{"formula": "Ge4 S1 Se3", "case": "2D form", "xc": "PBE", "highest Gamma-point phonon wavenumber of the calculated cell [1/cm]": 292.4, "mixing energy relative to isostructural GeSe and GeS sheets [meV/atom]": 3.513}
{"formula": "B2 N1 P1", "case": "2D form", "xc": "GFN1-xTB (tight binding)", "highest Gamma-point phonon wavenumber of the calculated cell [1/cm]": 1177}
{"formula": "In3GaSb4", "sg": "P-43m", "xc": "r2SCAN", "highest Gamma-point phonon wavenumber of the calculated cell [1/cm]": 191.6, "mixing energy relative to InSb and GaSb in the F-43m structure [meV/atom]": 12.55}
{"formula": "Al4 La3 O12 Y1", "sg": "Im-3m", "xc": "MACE-MPA-0+D3(BJ) (machine-learned potential)", "highest Gamma-point phonon wavenumber of the calculated cell [1/cm]": 736.3}
{"formula": "Cd1 Se1 Te1 Zn1", "sg": "P3m1", "xc": "PET-OMAD-S+D3(BJ) (machine-learned potential)", "highest Gamma-point phonon wavenumber of the calculated cell [1/cm]": 204.9}
{"formula": "zinc-blende SiGe", "xc": "PBEsol", "highest Gamma-point phonon wavenumber of the calculated cell [1/cm]": 406.6}
{"formula": "Ge1 O12 Si2 Sn3", "sg": "P2", "xc": "PBE", "highest Gamma-point phonon wavenumber of the calculated cell [1/cm]": 979.1}
{"formula": "beta-Ge3N4", "xc": "PET-OMat-S+D3(BJ) (machine-learned potential)", "highest Gamma-point phonon wavenumber of the calculated cell [1/cm]": 882.7}
{"formula": "Ba6 O10 Si1 Sn1", "sg": "I-42m", "xc": "MACE-MPA-0+D3(BJ) (machine-learned potential)", "highest Gamma-point phonon wavenumber of the calculated cell [1/cm]": 827.8}
{"formula": "Al3 Ga1 O6", "sg": "Cm", "xc": "PBEsol", "highest Gamma-point phonon wavenumber of the calculated cell [1/cm]": 796.5, "mixing energy relative to Ga2O3 and Al2O3 in the C2/m structure [meV/atom]": 15.28}
{"formula": "Fe1 Li1 O4 V1", "sg": "Cmcm", "xc": "PBEsol", "highest Gamma-point phonon wavenumber of the calculated cell [1/cm]": 809.8, "largest on-site spin moment [μB]": 3.296}
{"formula": "Mo1 O3", "sg": "P6/mmm", "xc": "r2SCAN", "highest Gamma-point phonon wavenumber of the calculated cell [1/cm]": 926.9}
{"formula": "O12 P2 Sb1 Sr5", "sg": "P2/m", "xc": "SevenNet-0 (machine-learned potential)", "highest Gamma-point phonon wavenumber of the calculated cell [1/cm]": 781.2}
{"formula": "Ag3 Tl1", "sg": "Fm-3m", "xc": "PBE+D3(BJ)", "highest Gamma-point phonon wavenumber of the calculated cell [1/cm]": 129.7}
{"formula": "SrCaBr2Cl2", "sg": "R3m", "xc": "MACE-MPA-0 (machine-learned potential)", "highest Gamma-point phonon wavenumber of the calculated cell [1/cm]": 167.5}
{"formula": "Cd3 Hg1 Te4", "sg": "P-43m", "xc": "PBEsol", "highest Gamma-point phonon wavenumber of the calculated cell [1/cm]": 159.3, "mixing energy relative to HgTe and CdTe in the F-43m structure [meV/atom]": 3.735}
{"formula": "Hf3 O8 Ti1", "sg": "Immm", "xc": "PBE", "highest Gamma-point phonon wavenumber of the calculated cell [1/cm]": 781.1}
{"formula": "Al1 N1", "case": "2D form", "xc": "PET-MAD-S 1.6 (machine-learned potential)", "highest Gamma-point phonon wavenumber of the calculated cell [1/cm]": 945.5}
{"formula": "Al1 Ga3 P4", "sg": "P-43m", "xc": "GFN1-xTB (tight binding)", "highest Gamma-point phonon wavenumber of the calculated cell [1/cm]": 361.0, "mixing energy relative to AlP and GaP in the F-43m structure [meV/atom]": -34.48}
{"formula": "Ca2 Mn1 O6 Ti1", "sg": "P4/mmm", "xc": "PBEsol", "highest Gamma-point phonon wavenumber of the calculated cell [1/cm]": 843.0, "largest on-site spin moment [μB]": 2.557}
{"formula": "Ge1 O4 Si1", "sg": "C222_1", "xc": "PBEsol", "highest Gamma-point phonon wavenumber of the calculated cell [1/cm]": 1089, "mixing energy relative to SiO2 and GeO2 in the P43212 structure [meV/atom]": 13.35}
{"formula": "As1 P3 Te4 Th4", "sg": "I-42m", "xc": "PBEsol", "highest Gamma-point phonon wavenumber of the calculated cell [1/cm]": 313.0}
{"formula": "trigonal Se", "xc": "rVV10", "highest Gamma-point phonon wavenumber of the calculated cell [1/cm]": 217.0}
{"formula": "Hg2TeSe", "sg": "P-4m2", "xc": "PBE", "highest Gamma-point phonon wavenumber of the calculated cell [1/cm]": 145.0, "mixing energy relative to HgSe and HgTe in the F-43m structure [meV/atom]": 10.88}